DFT results

| Crystal | System | Method | Remark | Result |
|---|---|---|---|---|
| W in place of one Si atom 0.3 Å below the Si-terminated C49-TiSi2(021) surface | axes a < c < b | BEEF-vdW on rescaled rev-vdW-DF2 geometries | the same calculation in rev-vdW-DF2 missed its lab check on pure metals; the real surface would probably be partly covered by its own adatoms | substitution energy E_sub (W on the Si site, elemental solid reference states) 2.56 eV; E_seg (vs. equivalent site 5.1 Å deep, negative when this site is preferred) 0.00 eV |
| one Zr atom filling a single Si vacancy in the top atomic layer of the Si-terminated (111) facet of CoSi₂ | - | BEEF-vdW on rescaled rev-vdW-DF2 geometries | the same calculation in rev-vdW-DF2 missed its lab check on pure metals; the thin clean slab is slightly more stable with its upper planes slid | substitution energy E_sub (Zr on the Si site, elemental solid reference states) 0.06 eV; E_seg (vs. equivalent site 6.1 Å deep, negative when this site is preferred) -0.48 eV |
| W in place of one Rh atom 2.3 Å below the Al/Rh-terminated RhAl(110) surface | - | r2SCAN+rVV10 on rescaled rev-vdW-DF2 geometries | the same calculation in rev-vdW-DF2 missed its lab check on pure metals | substitution energy E_sub (W on the Rh site, elemental solid reference states) 3.87 eV; E_seg (vs. equivalent site 4.3 Å deep, negative when this site is preferred) 0.15 eV |
| substitutional N on one Si site 0.5 Å below the Si-terminated (112) surface of tetragonal MoSi₂ | N relaxes off the site | rev-vdW-DF2 | this method missed its lab check on pure metals; metastable, as a structure with a displaced host atom lies over 1 eV lower | formation energy of substitutional N at the Si site relative to NH₃(g) − 3/2 H₂(g) and Si(s) 2.04 eV; E_seg (vs. equivalent site 4.4 Å deep, negative when this site is preferred) -1.77 eV |
| Si-substituted Rh(110) (one host atom replaced in the top layer) | - | rev-vdW-DF2 | this method missed its lab check on pure metals | substitution energy E_sub (Si on the Rh site, elemental solid reference states) -2.24 eV; E_seg (vs. equivalent site 5.2 Å deep, negative when this site is preferred) -0.92 eV |
| Cu_Ru in Ru(101̄0) (site depth 4.6 Å) | - | r2SCAN+rVV10 on rescaled rev-vdW-DF2 geometries | the same calculation in rev-vdW-DF2 missed its lab check on pure metals | substitution energy E_sub (Cu on the Ru site, elemental solid reference states) 0.85 eV |
| S-substituted Cu(111) (one host atom replaced in the top layer) | - | r2SCAN+rVV10 on rescaled rev-vdW-DF2 geometries | the same calculation in rev-vdW-DF2 missed its lab check on pure metals | S_Cu defect formation energy with chemical potentials from gas-phase H₂S minus H₂ for S and the elemental solid for Cu -0.81 eV; E_seg (vs. equivalent site 4.1 Å deep, negative when this site is preferred) -1.53 eV |
| single Ta-for-Co substitution 4.3 Å under the mixed Co–Si termination of CoSi(100) | - | rev-vdW-DF2 | this method missed its lab check on pure metals; the clean slab may be magnetic | E_sub (Ta from Ta(s), Co to FM Co(s)) 2.62 eV |